{"formula": "rhombohedral WSiC2", "sg": "R3m, no. 160", "xc": "PBE", "density of electronic states g(E) within roughly 0.4 eV on either side of the Fermi level [states/eV per atom]": 0.404}
{"formula": "rhombohedral Hf2Zr2C3N", "sg": "R-3m, no. 166", "case": "neutral Zr vacancy defect, 32-atom cell, from the pure elements", "xc": "PET-OMAD-S (machine-learned potential)", "E_f [eV]": 8.71}
{"formula": "tetragonal CuBiOTe (100) surface", "sg": "P4/nmm, no. 129", "case": "4.1 Å film", "xc": "PBE", "WF [eV]": 3.81}
{"formula": "orthorhombic TiPtSi", "sg": "Pnma, no. 62", "case": "In replacing Si, 1 in 8", "xc": "PBEsol", "theoretical E_LUMO − E_HOMO [eV]": 0.000}